Compound	Symmetry	Functional	Result
Ag8Ga	I4/mmm	SevenNet-l3i5 (machine-learned potential)	shear modulus (Hill average) 15.81 GPa; Young's modulus (Hill average) 44.69 GPa; elastic constant C11 110.3 GPa; elastic constant C12 68.59 GPa; elastic constant C13 77.88 GPa; elastic constant C33 101.6 GPa
SnGe2Si3N8	Cc	r2SCAN meta-GGA	mean electron effective mass 0.36 m_e